Calculated properties

Q: What does PBEsol give for a neutral O vacancy defect in NiO [R-3m, rhombohedral] (O-rich environment, 28 atoms per supercell)?
A: The formation energy is 2.4 eV.

Task: estimate the PBE result for the neutral Li interstitial in ZnS [I-4m2, tetragonal] (in-plane strain: -1.5% biaxial, plane: (001), cell size: 32 atoms, μ_Zn at the Zn-rich limit).
Answer: formation energy 1.0 eV

Task: estimate the r2SCAN+SOC result for a neutral La vacancy defect in Rh3LaB2 [P6/mmm, hexagonal] (36-atom simulation cell, with respect to the elemental phases) (remark: doubtful: it includes the strain energy of another functional's geometry).
Answer: formation energy 2.6 eV

Task: estimate the MACE-MPA-0 (machine-learned potential) result for a neutral Si-on-Co antisite in Ni2CoSi6 [C2/m, monoclinic] (36-atom simulation cell, with respect to the elemental phases).
Answer: formation energy 3.4 eV

Task: estimate the LDA result for neutral interstitial N in InGa2N3 [P3m1, trigonal] (24-atom simulation cell, with respect to the elemental phases) (remark: doubtful: it includes the strain energy of another functional's geometry).
Answer: formation energy 3.4 eV

Q: What does LDA give for a neutral Ta vacancy defect in WTaSSe3 [P3m1, trigonal] (24-atom simulation cell, with respect to the elemental phases) (remark: doubtful: it includes the strain energy of another functional's geometry)?
A: The formation energy is 3.7 eV.

Q: What does PET-OMat-S (machine-learned potential) give for a neutral Te-on-Se antisite (next to 3 W) in MoWSe2Te2 [P3m1, trigonal] (24-atom simulation cell, with respect to the elemental phases) (remark: doubtful: it includes the strain energy of another functional's geometry)?
A: The formation energy is 0.8 eV.

Q: What does PET-OMat-S (machine-learned potential) give for a neutral P vacancy defect (site 3 of 5) in Al6P5As [Pm, monoclinic] (24-atom simulation cell, with respect to the elemental phases)?
A: The formation energy is 3.9 eV.

Task: estimate the PBE result for a neutral Cd vacancy defect in SnCd2O4 [Pbam, orthorhombic] (28-atom simulation cell, with respect to the elemental phases).
Answer: formation energy 4.3 eV

Q: What does SevenNet-l3i5+D3(BJ) (machine-learned potential) give for a neutral Br vacancy defect in ordered PbBr0.5I1.5 [P3m1, trigonal] (24-atom simulation cell, with respect to the elemental phases)?
A: The formation energy is 2.3 eV.

Q: What does r2SCAN give for a neutral C-on-Si antisite in 2H-SiC (in-plane strain: -0.75% biaxial, plane: (0001), cell size: 48 atoms, μ_Si at the Si-rich limit) (remark: doubtful)?
A: The formation energy is 4.3 eV.

Q: What does PBE give for a neutral Rb vacancy defect in Sn2RbKO3 [R-3m, rhombohedral] (28-atom simulation cell, with respect to the elemental phases)?
A: The formation energy is 2.4 eV.

Q: What does PET-OMAD-S (machine-learned potential) give for a neutral N-on-C antisite in Zr4C3N [Pm-3m, cubic] (32-atom simulation cell, with respect to the elemental phases)?
A: The formation energy is -2.2 eV.

Task: estimate the r2SCAN result for a neutral Cd vacancy (site 3 of 3) in Cd3Hg2S5 [R3m] (30-atom cell, from the pure elements).
Answer: formation energy 4.2 eV

Q: What does PBE give for the neutral H interstitial in ordered Mg1.5Zn0.5In [P-62m, hexagonal] (36-atom simulation cell, with respect to the elemental phases)?
A: The formation energy is 0.3 eV.

Task: estimate the r2SCAN result for a neutral In vacancy in In2GaTe3 [P-3m1] (24-atom cell, from the pure elements).
Answer: formation energy 0.3 eV

Q: What does r2SCAN give for a neutral Ta vacancy defect in TaZrC2 [R-3m, rhombohedral] (28-atom simulation cell, with respect to the elemental phases)?
A: The formation energy is 6.4 eV.

Task: estimate the PBE result for a neutral Sb vacancy defect (next to 6 Te) in a sheet of GeSb2Se2Te2 (28-atom simulation cell, with respect to the elemental phases) (remark: doubtful: it includes the strain energy of another functional's geometry).
Answer: formation energy 0.7 eV

Q: What does PET-OMat-S (machine-learned potential) give for a neutral N vacancy defect (site 3 of 6) in Al2InN3 [P3m1, trigonal] (48-atom simulation cell, with respect to the elemental phases)?
A: The formation energy is 0.7 eV.

Q: What does PBEsol give for a neutral Si vacancy in Co2ZrSi2 [I4/mmm] (25-atom cell, from the pure elements)?
A: The formation energy is 3.9 eV.

Task: estimate the r2SCAN result for a neutral Pt-on-Zr antisite in ZrPtSi2 [Pmc21] (32-atom cell, from the pure elements).
Answer: formation energy -0.2 eV

Task: estimate the SCAN result for a neutral Mn vacancy in MnS2 [Pa-3] (24-atom cell, Mn-rich) (remark: doubtful: it includes the strain energy of another functional's geometry).
Answer: formation energy 2.2 eV

Q: What does SevenNet-0 (machine-learned potential) give for a neutral Pt vacancy defect in AgPtSr2As2 [P-6m2, hexagonal] (24-atom simulation cell, with respect to the elemental phases)?
A: The formation energy is 1.1 eV.

Q: What does MACE-MPA-0 (machine-learned potential) give for a neutral As-on-P antisite (site 1 of 4) in AlGa4P4As [Cm, monoclinic] (30-atom simulation cell, with respect to the elemental phases)?
A: The formation energy is 0.2 eV.

Q: What does PET-OMat-S (machine-learned potential) give for a neutral Si vacancy (next to 6 Ni and 3 Pd) in PdNiSi [P31m] (27-atom cell, from the pure elements)?
A: The formation energy is 3.0 eV.

Q: What does PBE give for a neutral vanadium-on-Nb antisite in VNbC [P3m1, trigonal] (27-atom simulation cell, with respect to the elemental phases) (remark: doubtful: it includes the strain energy of another functional's geometry)?
A: The formation energy is -0.1 eV.

Task: estimate the r2SCAN result for a neutral Se vacancy defect in VWS3Se [P3m1, trigonal] (24-atom simulation cell, with respect to the elemental phases) (remark: doubtful: it includes the strain energy of another functional's geometry).
Answer: formation energy 2.5 eV

Task: estimate the r2SCAN result for a neutral Si vacancy defect in ordered Sn0.5Si0.5O2 [C2221, orthorhombic] (24-atom simulation cell, with respect to the elemental phases).
Answer: formation energy 14.6 eV

Q: What does PBEsol give for a neutral Pb vacancy defect in TiZrPb2O6 [Amm2, orthorhombic] (30-atom simulation cell, with respect to the elemental phases)?
A: The formation energy is 3.9 eV.

Task: estimate the MACE-MPA-0 (machine-learned potential) result for a neutral Zr-on-Pt antisite in ZrPtSe3Te [P3m1] (24-atom cell, from the pure elements) (remark: doubtful: it includes the strain energy of another functional's geometry).
Answer: formation energy -1.0 eV

Task: estimate the PBE result for a neutral Sc-on-Al antisite in AlGa2ScN4 [P-42m, tetragonal] (32-atom simulation cell, with respect to the elemental phases).
Answer: formation energy -0.4 eV

Task: estimate the WC result for neutral interstitial P in NiSi3P4 [I-42m, tetragonal] (32-atom simulation cell, with respect to the elemental phases) (remark: doubtful: it includes the strain energy of another functional's geometry).
Answer: formation energy 2.7 eV